DFT results

1. CrCoO3 (space group R-3, rhombohedral): hybrid DFT (HSE06) volume 9.0 A^3/atom